According to r²SCAN, Al$_{2}$AuPdBa (#129) has a formation energy from the elements of -0.69 eV/atom.
At the r2SCAN+U level, Na2Co(NO3)4 (P21/c) shows a formation energy from the elements of -0.87 eV/atom.
At the r²SCAN level, GaZn$_{2}$CoSr (#123) shows a formation energy from the elements of -0.21 eV/atom.
According to r²SCAN, La12Co7Al (R-3) has a formation energy from the elements of -0.01 eV/atom.